Computed values

[RPBE//r2SCAN+rVV10] α-Al2O3(0001) hydroxylated to 5.1 terminal OH/nm² and 5.1 bridging OH/nm², reaction O-H* + InMe3 → O-InMe2* + CH4 (first ligand exchange), computational cell spanning 1.37 nm^2 (remark: r2SCAN+rVV10 missed its lab check on barriers; includes a rearrangement after desorption): overall barrier for reaction and desorption, taken as the largest uphill energy difference from any earlier to any later state = 0.86 eV
[HSE06-D3(BJ)//r2SCAN+rVV10] amorphous SiO2 with a free OH density of 1.4 nm⁻², etch step (*O)3Si(OH) + HF(g) + NH3(g) → (*O)2SiF(OH) + *OH + NH3(g) (HF breaking the Si-O back bond, with NH3 as the proton's relay), reaction site: Si, initial bonds to O: 1.62, 1.63, 1.65 and 1.66 Å, bond broken: 1.66 Å, cell area: 1.45 nm² (remark: r2SCAN+rVV10 missed its lab check on barriers; a higher saddle may lie on the way; one patch of a glass that a learned potential made; one site of one small amorphous model; other bonds change too; the saddle covers only a later part of the step; the saddle may be that of another motion; the surface is metastable, as it has a lower form): overall reaction barrier, taken as the greatest climb from any state to a later one on the energy profile including desorption = 0.77 eV
[r2SCAN+rVV10 on rescaled rev-vdW-DF2 geometries] inward transport of O at the Si-terminated hexagonal MoSi2(10-11) surface, 1.4 oxygen atoms nm⁻², surface to subsurface (depth ≤ 2.15 Å), most stable site in each region (remark: not checked against measurements; the saddle leads to a state with a displaced host atom): overall activation barrier Ea (not ZPE-corrected) = 2.62 eV
[r2SCAN+rVV10 on rescaled rev-vdW-DF2 geometries] S penetration into stepped Rh(211), 1.4 sulfur atoms nm⁻², surface to subsurface (depth ≤ 2.15 Å), most stable site in each region (remark: not checked against measurements; the slab may have a lower magnetic state; the saddle leads to a state with a displaced host atom): overall activation barrier Ea (not ZPE-corrected) = 2.93 eV